First-principles data

At the ωB97M-V/C-PCM//B3LYP-D4 level, the aqueous oxidation of the Si-C bond of Si(OSiH3)3-CH3 (a cluster model of a low-k organosilicate) by H2SO5 (3 further explicit waters, etchant at 1 mol/L, its parts already together, multistep oxidation) (remark: this method missed its lab check; the change with temperature is unreliable; probably too high, as this functional overestimates saddles with a long O-O bond) shows a log10 of the Eyring rate per bond in s⁻¹ (80 °C, 1 mol/L of preassociated etchant) of -14.3 and a log10 of the Eyring rate per bond in s⁻¹ (130 °C, 1 mol/L of preassociated etchant) of -12.2.
According to ωB97M-V/C-PCM//B3LYP-D4, the aqueous cleavage of the Si-H bond of SiH3-H by OH⁻ (3 further explicit waters, etchant at 1 mol/L, associative path) (remark: this method missed its lab check; the change with temperature is unreliable) has a log10 of the Eyring rate per bond in s⁻¹ (80 °C, 1 mol/L of etchant) of 2.2.
At the DLPNO-CCSD(T)/CBS//B3LYP-D4 plus ωB97M-V/SMD solvation level, the aqueous cleavage of the Si-O bond of Si(CH3)3-OSiH3 (a cluster model of a low-k organosilicate) by F⁻ (3 further explicit waters, etchant at 1 mol/L, associative path) (remark: this method missed its lab check; the change with temperature is unreliable) shows a log10 of the Eyring rate per bond in s⁻¹ (80 °C, 1 mol/L of etchant) of -2.6.
According to LC-ωPBE-D3(BJ)/SMD//B3LYP-D4, aqueous hydrolysis of the silicon–nitrogen bond by H2O in silicon nitride modeled as the Si(NH2)(OH)2-NH2 cluster (associative reaction in pure water with 3 more waters included explicitly) (remark: this method missed its lab check; the change with temperature is unreliable; ωB97M-V's Si-N barriers are far below those from measured etch rates) has a log10 of the Eyring rate per bond in s⁻¹ (80 °C, in pure water) of 3.3 and a log10 of the Eyring rate per bond in s⁻¹ (160 °C, in pure water) of 3.4.
According to LC-ωPBE-D3(BJ)/SMD//B3LYP-D4, the aqueous oxidation of the Si-Ge bond of SiH2(GeH3)-GeH3 (a cluster model of SiGe) by H2O2 with HF (3 further explicit waters, etchant at 1 mol/L, its parts already together, one-step oxidation) (remark: this method missed its lab check; the change with temperature is unreliable; ωB97M-V's barriers for Ge and SiGe are far above those from measured etch rates) has a log10 of the Eyring rate per bond in s⁻¹ (80 °C, 1 mol/L of preassociated etchant) of -11.2.
At the PBE0-D3(BJ)/SMD//B3LYP-D4 level, aqueous-phase H2O2 oxidation of the Ge-H bond in the Ge(GeH3)2(OH)-H cluster model of Ge (+3 explicit H2O, 1 M etchant, 1-step oxidation) (remark: this method missed its lab check; the change with temperature is unreliable; B3LYP-D4 and ωB97M-V disagree, so the saddle may be misplaced; ωB97M-V's barriers for Ge and SiGe are far above those from measured etch rates) shows a log10 of the Eyring rate per bond in s⁻¹ (80 °C, 1 mol/L of etchant) of -6.3.
According to LC-ωPBE-D3(BJ)/SMD//B3LYP-D4, the aqueous cleavage of the B-F bond of [BF3-F]⁻ by water (3 further explicit waters, in pure water, direct path with no adduct) (remark: this method missed its lab check; the change with temperature is unreliable) has a log10 of the Eyring rate per bond in s⁻¹ (80 °C, in pure water) of -9.0 and a log10 of the Eyring rate per bond in s⁻¹ (160 °C, in pure water) of -5.7.
At the r2SCAN-D4/SMD//B3LYP-D4 level, the cleavage of the Si–O bond by aqueous NH2O⁻ in the Si(OH)2F-OSiH3 cluster model of SiO2 (1 M etchant, 3 more waters treated explicitly, associative channel) (remark: this method missed its lab check; the change with temperature is unreliable) shows a log10 of the Eyring rate per bond in s⁻¹ (80 °C, 1 mol/L of etchant) of 3.4.
According to ωB97M-V/C-PCM//B3LYP-D4, the aqueous cleavage of the Si-H bond of SiH2(GeH3)-H (a cluster model of SiGe) by water (3 further explicit waters, in pure water, direct path with no adduct) (remark: this method missed its lab check; the change with temperature is unreliable) has a log10 of the Eyring rate per bond in s⁻¹ (80 °C, in pure water) of -8.9 and a log10 of the Eyring rate per bond in s⁻¹ (160 °C, in pure water) of -6.4.
According to PBE0-D3(BJ)/SMD//B3LYP-D4, Si–N bond cleavage in SiH(NH2)2–NHSiH3 (cluster model of H-rich nitride or polysilazane) by HF in aqueous solution (1 M etchant, 3 more waters treated explicitly, associative channel) (remark: this method missed its lab check; the change with temperature is unreliable; probably overstates the barrier, as another protonated group would leave first; ωB97M-V's Si-N barriers are far below those from measured etch rates) has a log10 of the Eyring rate per bond in s⁻¹ (80 °C, 1 mol/L of etchant) of 3.8.
At the LC-ωPBE-D3(BJ)/SMD//B3LYP-D4 level, the aqueous cleavage of the Si-N bond of Si(OH)2-NH in the ring Si(OH)2NH(SiH2NH) (a cluster model of silicon nitride) by HF with H3O⁺ (3 further explicit waters, etchant at 1 mol/L, its parts already together, associative path) (remark: this method missed its lab check; the change with temperature is unreliable; ωB97M-V's Si-N barriers are far below those from measured etch rates) shows a log10 of the Eyring rate per bond in s⁻¹ (80 °C, 1 mol/L of preassociated etchant) of 10.5.
According to PBE0-D3(BJ)/SMD//B3LYP-D4, the aqueous cleavage of the Si-Si bond of SiH(SiH3)2-SiH3 (a cluster model of silicon) by water (3 further explicit waters, in pure water, direct path with no adduct) (remark: this method missed its lab check; the change with temperature is unreliable) has a log10 of the Eyring rate per bond in s⁻¹ (80 °C, in pure water) of -8.6 and a log10 of the Eyring rate per bond in s⁻¹ (160 °C, in pure water) of -5.9.
At the PBE0-D3(BJ)/SMD//B3LYP-D4 level, acid-promoted hydrolysis of the Si–C linkage in Si(OH)3–CH2SiH3 (model compound for SiC or SiCO) with aqueous H3O⁺ (3 extra explicit H2O, [etchant] = 1 M, dissociative mechanism) (remark: this method missed its lab check; the change with temperature is unreliable; probably too high, as the hydronium must stay beside the bond) shows a log10 of the Eyring rate per bond in s⁻¹ (80 °C, 1 mol/L of etchant) of -11.5 and a log10 of the Eyring rate per bond in s⁻¹ (160 °C, 1 mol/L of etchant) of -8.9.
According to PBE0-D3(BJ)/SMD//B3LYP-D4, aqueous-phase Si–C bond cleavage by H2O in Si(CH2SiH3)(OH)2-CH2SiH3 (SiC or SiCO cluster model) (adduct-free direct route in pure H₂O, 3 explicit waters in addition to the reactants) (remark: this method missed its lab check; the change with temperature is unreliable) has a log10 of the Eyring rate per bond in s⁻¹ (80 °C, in pure water) of -15.5 and a log10 of the Eyring rate per bond in s⁻¹ (160 °C, in pure water) of -12.0.
At the LC-ωPBE-D3(BJ)/SMD//B3LYP-D4 level, the aqueous oxidation of the Ge-Ge bond of GeH(GeH3)F-GeH3 (a cluster model of germanium) by H2O2 (3 further explicit waters, etchant at 1 mol/L, multistep oxidation) (remark: this method missed its lab check; the change with temperature is unreliable; ωB97M-V's barriers for Ge and SiGe are far above those from measured etch rates) shows a log10 of the Eyring rate per bond in s⁻¹ (80 °C, 1 mol/L of etchant) of -11.4.
At the ωB97M-V/C-PCM//B3LYP-D4 level, the SiH2F-H + H2O2 reaction (Si–H oxidation, aqueous) (stepwise oxidation mechanism, 3 additional explicit waters, etchant concentration 1 mol/L) (remark: this method missed its lab check; the change with temperature is unreliable) shows a log10 of the Eyring rate per bond in s⁻¹ (80 °C, 1 mol/L of etchant) of -3.4.
At the DLPNO-CCSD(T)/CBS//B3LYP-D4 plus ωB97M-V/SMD solvation level, the Si–O bond-breaking reaction of the SiO2 model cluster Si(OH)F2-OSiH3 with HO2⁻ (O–O bond retained) in water (1 M etchant, 3 more waters treated explicitly, associative channel) (remark: this method missed its lab check; the change with temperature is unreliable) shows a log10 of the Eyring rate per bond in s⁻¹ (80 °C, 1 mol/L of etchant) of -1.3.
According to ωB97M-V/C-PCM//B3LYP-D4, Si-O hydrolysis of Si(OH)3-OAl(OH)2(H2O)(aq) by H2O (Al silicate cluster) (associative reaction in pure water with 3 more waters included explicitly) (remark: this method missed its lab check; the change with temperature is unreliable; the metal has fewer neighbors than in many solids, so may react far more easily than its film; the metal may hold too few waters; forms with a further bridge, which can be much lower, were left out) has a log10 of the Eyring rate per bond in s⁻¹ (80 °C, in pure water) of 0.2 and a log10 of the Eyring rate per bond in s⁻¹ (160 °C, in pure water) of 1.7.
According to r2SCAN-D4/SMD//B3LYP-D4, the aqueous cleavage of the In-O bond of In(OH)2(H2O)-OZn(OH)(H2O)2 (a cluster model of an oxide of In, Ga, Zn or Sn, such as IGZO or ITO) by water (3 further explicit waters, in pure water, hydrolysis) (remark: this method missed its lab check; the change with temperature is unreliable; the metal has fewer neighbors than in many solids, so may react far more easily than its film; the metal may hold too few waters; ωB97M-V's barriers on metals are below measured ones; forms with a further bridge, which can be much lower, were left out) has a log10 of the Eyring rate per bond in s⁻¹ (80 °C, in pure water) of 6.6 and a log10 of the Eyring rate per bond in s⁻¹ (160 °C, in pure water) of 7.7.
At the r2SCAN-D4/SMD//B3LYP-D4 level, the cleavage of the Si–O bond by HF in water for the Si(OH)3-OSiH3 cluster model of SiO2 (1 M etchant, 6 more waters treated explicitly, associative channel) (remark: this method missed its lab check; the change with temperature is unreliable) shows a log10 of the Eyring rate per bond in s⁻¹ (80 °C, 1 mol/L of etchant) of 4.0.
At the r2SCAN-D4/SMD//B3LYP-D4 level, the breaking of the silicon-silicon bond in SiH(OH)2-SiH3 (a molecular model of silicon) by liquid water (adduct-free direct route in pure H₂O, 3 explicit waters in addition to the reactants) (remark: this method missed its lab check; the change with temperature is unreliable) shows a log10 of the Eyring rate per bond in s⁻¹ (80 °C, in pure water) of -1.2 and a log10 of the Eyring rate per bond in s⁻¹ (160 °C, in pure water) of -0.2.
According to r2SCAN-D4/SMD//B3LYP-D4, the cleavage of the Ge–O bond by aqueous HF2⁻ in the GeH2(SiH3)-OH cluster model of SiGe (1 M etchant, 3 more waters treated explicitly, associative channel) (remark: this method missed its lab check; the change with temperature is unreliable) has a log10 of the Eyring rate per bond in s⁻¹ (80 °C, 1 mol/L of etchant) of 4.8.
At the ωB97M-V/C-PCM//B3LYP-D4 level, the aqueous cleavage of the Si-O bond of Si(OH)2-O in the ring Si(OH)2O(Si(OH)2O)2 (a cluster model of strained SiO2) by water (helped by H3PO4) (3 further explicit waters, etchant at 1 mol/L, associative path) (remark: this method missed its lab check; the change with temperature is unreliable) shows a log10 of the Eyring rate per bond in s⁻¹ (80 °C, 1 mol/L of etchant) of -0.4 and a log10 of the Eyring rate per bond in s⁻¹ (160 °C, 1 mol/L of etchant) of -0.3.
At the DLPNO-CCSD(T)/CBS//B3LYP-D4 plus ωB97M-V/SMD solvation level, the Ge–H bond-breaking reaction of SiGe with HF in aqueous media (cluster model: GeH(SiH3)(OH)–H) (1 M etchant, 3 more waters treated explicitly, associative channel) (remark: this method missed its lab check; the change with temperature is unreliable; ωB97M-V's barriers for Ge and SiGe are far above those from measured etch rates) shows a log10 of the Eyring rate per bond in s⁻¹ (80 °C, 1 mol/L of etchant) of -10.4.
According to r2SCAN-D4/SMD//B3LYP-D4, the wet-chemical oxidation of silicon by an aqueous HCl/H2O2 mixture as modeled at the Si-Si bond of the Si(SiH3)2(OH)-SiH3 cluster (multi-step oxidation pathway, 3 extra explicit waters, 1 mol L⁻¹ pre-associated etchant) (remark: this method missed its lab check; the change with temperature is unreliable) has a log10 of the Eyring rate per bond in s⁻¹ (80 °C, 1 mol/L of preassociated etchant) of -2.0.
At the LC-ωPBE-D3(BJ)/SMD//B3LYP-D4 level, Y–O bond cleavage by F⁻ in the yttrium silicate cluster model Y(OH)2(H2O)-OSi(OH)3 in aqueous solution (3 additional explicit water molecules, 1 M etchant, pathway in which the metal first binds the incoming group) (remark: this method missed its lab check; the change with temperature is unreliable; rough, as its top isn't a saddle; the metal has fewer neighbors than in many solids, so may react far more easily than its film; the metal may hold too few waters; ωB97M-V's barriers on metals are below measured ones; forms with a further bridge, which can be much lower, were left out) shows a log10 of the Eyring rate per bond in s⁻¹ (80 °C, 1 mol/L of etchant) of 7.4.
According to ωB97M-V/C-PCM//B3LYP-D4, the oxidation of the silicon model compound Si(SiH3)3–H at the Si–H bond with ClO⁻ in water (stepwise oxidation mechanism, 3 additional explicit waters, etchant concentration 1 mol/L) (remark: this method missed its lab check; the change with temperature is unreliable) has a log10 of the Eyring rate per bond in s⁻¹ (80 °C, 1 mol/L of etchant) of -2.9.
At the ωB97M-V/C-PCM//B3LYP-D4 level, neutral Ga–P bond hydrolysis in Ga(OH)2(H2O)–PH2 (GaP cluster model) in water (1 further explicit water, in pure water, hydrolysis) (remark: this method missed its lab check; the change with temperature is unreliable; the metal has fewer neighbors than in many solids, so may react far more easily than its film; the metal may hold too few waters; ωB97M-V's barriers on metals are below measured ones) shows a log10 of the Eyring rate per bond in s⁻¹ (80 °C, in pure water) of 1.2 and a log10 of the Eyring rate per bond in s⁻¹ (160 °C, in pure water) of 2.0.
According to ωB97M-V/C-PCM//B3LYP-D4, the Si–Si bond-breaking reaction in H2O solution between the OH⁻ anion and a corner Si(OH)-Si unit of the H-saturated Si10 cage representing a silicon (111) facet (with 3 extra water molecules treated explicitly, 1 mol L⁻¹ etchant, direct pathway involving no adduct) (remark: this method missed its lab check; the change with temperature is unreliable; a lower path may exist) has a log10 of the Eyring rate per bond in s⁻¹ (80 °C, 1 mol/L of etchant) of 0.3.
According to PBE0-D3(BJ)/SMD//B3LYP-D4, aqueous-phase Si–Br cleavage through HF attack on a Si(SiH3)3–Br cluster representing silicon after halogen etching (no further explicit waters, etchant at 1 mol/L, direct path with no adduct) (remark: this method missed its lab check; the change with temperature is unreliable) has a log10 of the Eyring rate per bond in s⁻¹ (80 °C, 1 mol/L of etchant) of -10.7.
At the LC-ωPBE-D3(BJ)/SMD//B3LYP-D4 level, the GeH(GeH3)(OH)-GeH3 + HO2⁻ reaction (aqueous Ge-Ge oxidation, cluster model of Ge) (+3 explicit H2O, 1 M etchant, 1-step oxidation) (remark: this method missed its lab check; the change with temperature is unreliable; ωB97M-V's barriers for Ge and SiGe are far above those from measured etch rates) shows a log10 of the Eyring rate per bond in s⁻¹ (80 °C, 1 mol/L of etchant) of -4.9.
According to r2SCAN-D4/SMD//B3LYP-D4, the aqueous cleavage of the In-O bond of In(OH)2(H2O)-OIn(OH)2(H2O) (a cluster model of In2O3) by water (helped by NH3) (3 further explicit waters, etchant at 1 mol/L, hydrolysis) (remark: this method missed its lab check; the change with temperature is unreliable; the metal has fewer neighbors than in many solids, so may react far more easily than its film; the metal may hold too few waters; ωB97M-V's barriers on metals are below measured ones; forms with a further bridge, which can be much lower, were left out) has a log10 of the Eyring rate per bond in s⁻¹ (80 °C, 1 mol/L of etchant) of 7.1.